Calculated properties

According to PBEsol+D3, In$_{6}$AlAs$_{7}$ [R3m, #160] has a theoretical energy band gap of 0.00 eV.

According to PET-OMat-S (machine-learned potential), Ti3NbN4 [R-3m] (+1.5% biaxial strain in the (0001) plane) has a cell volume per atom of 10.1 Å³ per atom.

At the GGA-PBEsol level, PbBi2TiO6 [R3] (+1% biaxial strain in the (0001) plane) shows a lattice strain perpendicular to the (0001) planes of -1.722 %.

At the GGA-PBE level, Cd$_{2}$Zn$_{4}$S$_{3}$Te$_{3}$ [Cm, #8] (+3% biaxial strain in the (001) plane) shows a cell volume per atom of 27.3 Å³ per atom.

According to GGA-PBE, Y$_{2}$Al$_{5}$BN$_{8}$ [P3m1, #156] (on the lattice of Sc2Al5BN8) has a hole eff. mass (directional harmonic avg.) of 0.786 m_e.

At the WC level, YCd2Ge2 [P-3m1] (on the lattice of YAl2Ge2) shows an electronic density of states near the Fermi level (within about 0.2 eV) of 0.325 states/eV per atom.

According to GGA-PBEsol, a sheet of CrOCl has a theoretical energy band gap of 0.64 eV.

According to optB86b-vdW, Ta2NbP3 [Amm2] has an electronic density of states near the Fermi level (within about 0.2 eV) of 0.165 states/eV per atom.

According to DFT-LDA, HfSSe [P3m1, #156] (+1.5% shear strain between [1-100] and [11-20]) has an energy relative to the unstrained structure of 0.882 meV atom⁻¹ and a shear stress of 0.858 GPa.

At the PW91 level, Al$_{2}$S$_{3}$ [C2/m, #12] shows a theoretical minimum direct band gap of 1.704 eV. In the lab, Al2S3 (P61) shows a band gap of 4.1 eV.

According to PBE+SOC, Zr$_{3}$Sn [Fm$\bar{3}$m, #225] has an electronic density of states near the Fermi level (within about 0.2 eV) of 1.446 states/eV per atom and an average Fermi velocity of 2.238 10⁵ m/s.

At the GFN1-xTB (tight binding) level, W$_{3}$MoSSe$_{7}$ [P3m1, #156] (+2% biaxial strain in the (0001) plane, other dimensions held) shows an electron effective mass of 0.63 m_e.

At the GGA-PBEsol level, TaBiAs2O10 [Pm] (remark: doubtful: it includes the strain energy of another functional's geometry) shows a formation enthalpy of -1.27 eV per atom.

According to optB86b-vdW, HfZr4NbN6 [Cm] (-1.5% biaxial strain in the (001) plane) has an electronic density of states near the Fermi level (within about 0.4 eV) of 0.337 states/eV per atom.

At the PW91 level, Co2Ni2Al3 [R-3m] (+2.4% biaxial strain in the (0001) plane) shows a total magnetic moment per atom of 0.32 μB per atom.

At the GGA-PBE level, ordered Sn$_{0.375}$Si$_{0.625}$ [R3m, #160] (-2% biaxial strain in the (0001) plane) shows a cell volume per atom of 25.2 Å³ per atom.